Computed values

transition-state theory on optB88-vdW//r²SCAN+rVV10 run on bare Ru(0001) slab, bis(ethylcyclopentadienyl)ruthenium adsorbed on a full inhibitor layer of benzoic acid (bound by PhCOOH → C7H5O2* + ½ H2; 1.9 per nm²), less one molecule per cell,, 1.57 nm² cell, gas at 10 Pa (remark: not checked against measurements; the inhibitors move aside, over an unknown barrier; with estimated vibrations) finished: log10 of the equilibrium fractional coverage by the intact molecule at 250 °C, ignoring reactions = 0.0
optB88-vdW//r²SCAN+rVV10 run on bare TiN(100) surface, reaction Ru(chd)(CO)3 → Ru(chd)(CO)2* + CO* (Ru(chd)(CO)3 = tricarbonyl(1,3-cyclohexadiene)ruthenium) at a full inhibitor layer of 3-hexyne (bound by hexyne → C6H9* + ½ H2; 2.8 per nm²), less one molecule per cell,, 1.78 nm² cell (remark: not checked against measurements; from a constrained structure, not a true saddle) finished: apparent barrier (transition state vs. separated reactants) = -0.15 eV, barrier height measured from the adsorbed state = 0.90 eV, shift of the transition-state energy by the inhibitor, inhibited less uninhibited surface, each at its best site = 0.60 eV
transition-state theory on HSE06-D3(BJ)//r²SCAN+rVV10 run on amorphous HfO2 with 6.7 OH per nm², reaction C6H5FN* + H* → FC6H4NH2 at a full inhibitor layer of FC6H4NH2 (bound by FC6H4NH2 + OH* → C6H5NF* + H2O; 3.3 per nm²), 1.19 nm² cell (remark: r2SCAN+rVV10 missed its lab check on layers' densities and losses; one patch of a glass that a learned potential made; with estimated vibrations) finished: lg(k_forward/s⁻¹) at 250 °C = 2.6
transition-state theory on optB88-vdW//r²SCAN+rVV10 run on bare Cu(110), tricarbonyl(trimethylenemethane)ruthenium adsorbed, 1.08 nm² cell, gas at 10 Pa (remark: not checked against measurements; the adsorbed molecule has a nearly broken bond) finished: log10 of the equilibrium fractional coverage by the intact molecule at 250 °C, ignoring reactions = 0.0
transition-state theory on r²SCAN+rVV10 run on non-crystalline Al₂O₃ with 7.2 surface OH groups per square nanometer, reaction O-[C3H9Si]* + MoO2(acac)2 → O-MoO(acac)2(O[C3H9Si])* (MoO2(acac)2 = bis(acetylacetonato)dioxomolybdenum) at a full inhibitor layer of (dimethylamino)trimethylsilane (bound by SiMe3(NMe2) + H* → SiC3H9* + C2H7N; 2.7 per nm²), less one molecule per cell,, 1.11 nm² cell, gas at 10 Pa (remark: not checked against measurements; an unconfirmed saddle; crowded by its periodic images; one patch of a glass that a learned potential made; the slab has a lower form; with estimated vibrations) finished: log10 of the frequency factor for reaction of the adsorbed molecule in s⁻¹ at 250 °C = 13.1, log10 k_fwd (k_fwd in s⁻¹, adsorbed reactant) at 250 °C = -11.8
transition-state theory on ωB97M-V//r²SCAN+rVV10 run on dried amorphous SiO₂ with 1.4 × 10¹⁴ free OH/cm² and strained, exposed surface Si, reaction O-H* + Ru(tmm)(CO)3 → O-Ru(CO)3(tmm·H)* (Ru(tmm)(CO)3 = tricarbonyl(trimethylenemethane)ruthenium) at a full inhibitor layer of butanethiol (bound by BuSH → C4H9S* + H*; 0.7 per nm²), 1.45 nm² cell, gas at 10 Pa (remark: not checked against measurements; from a constrained structure, not a true saddle; one patch of a glass that a learned potential made; the slab has a lower form; the true top may be higher; with estimated vibrations) finished: log10 kr (reverse reaction, kr in s⁻¹) at 250 °C = -2.1
transition-state theory on optB88-vdW//r²SCAN+rVV10 run on bare Mo(110) slab, reaction C3H9Si* → CH3* + C2H6Si* at a full inhibitor layer of (diethylamino)trimethylsilane (bound by SiMe3(NEt2) → C4H10N* + SiC3H9*; 1.3 per nm²), 1.54 nm² cell (remark: r2SCAN+rVV10 missed its lab check on layers' densities and losses; with estimated vibrations) finished: forward Arrhenius activation energy at 250 °C = 0.46 eV, lg(k_forward/s⁻¹) at 250 °C = 8.6, log10 of the forward rate per site in s⁻¹ at 250 °C, ignoring the reverse reaction = 8.6
r²SCAN+rVV10 run on hydroxylated monoclinic ZrO2(-111), with 4.5 bridging OH per nm², carrying the product of O-H* + Ru(PhEt)(Et-chd) → O-Ru(PhEt)(Et-chd·H)*, H2 adsorbed, 1.33 nm² cell finished: shortest distance from the molecule's H to the surface's Zr = 2.60 angstrom, q_Bader of the adsorbed molecule = 0.00 e
transition-state theory on rev-vdW-DF2//r²SCAN+rVV10 run on bare Pt(111), reaction Ru(dmpd)2 → Ru(dmpd)* + dmpd* (Ru(dmpd)2 = bis(2,4-dimethylpentadienyl)ruthenium), 1.07 nm² cell, gas at 10 Pa (remark: this method missed its lab check on sticking probabilities; a higher saddle may lie on the way; an unconfirmed saddle; its electronic state is in doubt; the adsorbed molecule has a nearly broken bond; with estimated vibrations) finished: log10 k_fwd (k_fwd in s⁻¹, adsorbed reactant) at 250 °C = -0.8
HSE06-D3(BJ)//r²SCAN+rVV10 run on amorphous MoO3 with 4.1 OH per nm² (a model of molybdenum's native oxide), reaction C4H9S* + H2O → BuSH + OH* at a full inhibitor layer of butanethiol (bound by BuSH + OH* → C4H9S* + H2O; 4.1 per nm²), 1.46 nm² cell (remark: r2SCAN+rVV10 missed its lab check on layers' densities and losses; one patch of a glass that a learned potential made) finished: overall reaction energy, separated reactants to separated products = 0.73 eV
RPBE//r²SCAN+rVV10 run on disordered RuO2 layer on Ru(0001), with 3.8 OH per nm² (a model of ruthenium's native oxide), reaction O-H* + Hf(NEtMe)4 → O-Hf(NEtMe)3* + HNEtMe (Hf(NEtMe)4 = tetrakis(ethylmethylamido)hafnium), 1.57 nm² cell (remark: r2SCAN+rVV10 missed its lab check on barriers; a lower path may exist; a lower, reacted state exists; a structure isn't fully relaxed; includes a change of the surface's moments; includes a rearrangement of the surface; its electronic state is in doubt; one patch of a glass that a learned potential made) finished: barrier height measured from the adsorbed state = 0.22 eV
transition-state theory on HSE06-D3(BJ)//r²SCAN+rVV10 run on β-Si₃N₄(0001) surface terminated with 6.0 Si-H and 6.0 NH groups per nm², reaction N-H* + Ru(tmm)(CO)3 → N-Ru(CO)3(tmm·H)* (Ru(tmm)(CO)3 = tricarbonyl(trimethylenemethane)ruthenium), 1.50 nm² cell, gas at 10 Pa (remark: r2SCAN+rVV10 missed its lab check on sticking probabilities; with estimated vibrations) finished: log10 of the site-normalised net rate (s⁻¹) at 150 °C, parallel reactions not considered = -28.8, log10 of the site-normalised net rate (s⁻¹) at 250 °C, parallel reactions not considered = -23.6, log10 of the site-normalised net rate (s⁻¹) at 350 °C, parallel reactions not considered = -20.1, log10 of the site-normalised net rate (s⁻¹) at 450 °C, parallel reactions not considered = -17.5
r²SCAN+rVV10 run on bare NiAl(110), HfCl4 adsorbed on a full inhibitor layer of butanethiol (bound by BuSH → C4H9S* + ½ H2; 6.5 per nm²), 0.92 nm² cell finished: closest approach of the molecule's Hf to any inhibitor H atom = 3.26 angstrom, Δz of the precursor's Hf from the undisturbed layer's top heavy atom, positive above it = 3.7 angstrom, q_Bader of the adsorbed molecule = -0.05 e
transition-state theory on ωB97M-V//r²SCAN+rVV10 run on amorphous WO3 with 4.1 OH per nm² (a model of tungsten's native oxide), carrying the product of O-H* + Ru(dmbd)(CO)3 → O-Ru(CO)3(dmbd·H)*, reaction Ru(CO)3(dmbd·H)* + H2 → RuH(CO)3(dmbd·H)* + H* (with that H on an atom that held the fragment), 1.46 nm² cell, gas at 10 Pa (remark: not checked against measurements; a by-product's leaving isn't counted; a product has no bond to the surface, and might desorb; an unconfirmed saddle; one patch of a glass that a learned potential made; other bonds change too; the product can fall back, so it assumes a further step that takes 1 s; with estimated vibrations) finished: log10 of the site-normalised net rate (s⁻¹) at 150 °C, parallel reactions not considered = -10.9, log10 of the site-normalised net rate (s⁻¹) at 250 °C, parallel reactions not considered = -10.6, log10 of the site-normalised net rate (s⁻¹) at 350 °C, parallel reactions not considered = -10.6, log10 of the site-normalised net rate (s⁻¹) at 450 °C, parallel reactions not considered = -10.5
r²SCAN+rVV10 run on bare W(110), reaction Al(iBu)3 → Al(iBu)2* + iBu* (Al(iBu)3 = triisobutylaluminium) at a full inhibitor layer of butanethiol (bound by BuSH → C4H9S* + ½ H2; 6.1 per nm²), 1.48 nm² cell (remark: not checked against measurements; from a constrained structure, not a true saddle) finished: apparent barrier (transition state vs. separated reactants) = 10.76 eV, barrier height measured from the adsorbed state = 11.30 eV, shift of the transition-state energy by the inhibitor, inhibited less uninhibited surface, each at its best site = 13.79 eV
transition-state theory on HSE06-D3(BJ)//r²SCAN+rVV10 run on hydrogen-passivated Si₀.₅Ge₀.₅(100)-(2×1) surface with a single H on every dimer atom, reaction Ge-H* + MoOCl4 → Ge-MoOCl3* + HCl, 1.22 nm² cell, gas at 10 Pa (remark: r2SCAN+rVV10 missed its lab check on sticking probabilities; an electron probably moves on adsorption; its electronic state is in doubt; one random arrangement of the alloy; with estimated vibrations) finished: Arrhenius activation energy for reaction from the adsorbed state (250 °C) = 0.90 eV, log10 k_fwd (k_fwd in s⁻¹, adsorbed reactant) at 250 °C = 4.4
r²SCAN+rVV10 run on bare Ta(110), reaction MoF6 → MoF4* + F* + F* (in which further bonds part too), 1.23 nm² cell (remark: this method missed its lab check on barriers; a higher saddle may lie on the way; a lower path may exist; from a constrained structure, not a true saddle; its electronic state is in doubt; other bonds change too; the path was followed in a higher electronic state) finished: apparent barrier (transition state vs. separated reactants) = -4.27 eV
optB88-vdW//r²SCAN+rVV10 run on Cl-passivated Si(100)-2×1 with each dimer atom bonded to one Cl, reaction MoCl5 → MoCl4* + Cl* (opening one of the surface's Si-Si bonds), 1.18 nm² cell (remark: r2SCAN+rVV10 missed its lab check on barriers; a spin crossing wasn't calculated) finished: barrier height measured from the adsorbed state = 1.75 eV, apparent barrier (transition state vs. separated reactants) = 1.24 eV
ωB97M-V//r²SCAN+rVV10 run on (0001)-oriented hexagonal La₂O₃ with a hydroxyl-terminated surface carrying 10.0 OH sites per nm², MoO2Cl2 adsorbed, 1.20 nm² cell (remark: not checked against measurements; includes a surface proton's move; the slab has a lower form; the surface has many forms, and lower ones may exist) finished: adsorption energy of the intact molecule, negative when bound = -3.07 eV
transition-state theory on r²SCAN+rVV10 run on bare Rh(111) slab, reaction [C4H9S]* + MoO2Cl2 → Cl* + [C4H9S]MoO2Cl at a full inhibitor layer of butanethiol (bound by BuSH → C4H9S* + ½ H2; 7.0 per nm²), less one molecule per cell,, 0.99 nm² cell, gas at 10 Pa (remark: not checked against measurements; from a constrained structure, not a true saddle; r2SCAN+rVV10's magnetism here may be an artefact; the reference layer relaxed to a lower form; the top may be a constrained point on the way into the layer; with estimated vibrations) finished: Arrhenius activation energy for reaction from the adsorbed state (400 °C) = 1.63 eV, log10 of the frequency factor for reaction of the adsorbed molecule in s⁻¹ at 400 °C = 12.6, log10 k_fwd (k_fwd in s⁻¹, adsorbed reactant) at 400 °C = 0.4, log10 kr (reverse reaction, kr in s⁻¹) at 400 °C = 12.0, base-10 logarithm of the reactive sticking coefficient, 400 °C = -11.9
rev-vdW-DF2//r²SCAN+rVV10 run on bare Co(0001) slab, reaction [C4H9O3P]H* + Hf(NMe2)4 → [C4H9O3P]Hf(NMe2)3* + HNMe2 (Hf(NMe2)4 = tetrakis(dimethylamido)hafnium) at a full inhibitor layer of butylphosphonic acid (bound by BuPO3H2 → PC4H10O3* + ½ H2; 5.4 per nm²), less one molecule per cell,, 1.47 nm² cell (remark: not checked against measurements) finished: ΔE, separated reactants → adsorbed products = 1.43 eV, overall reaction energy, separated reactants to separated products = 1.02 eV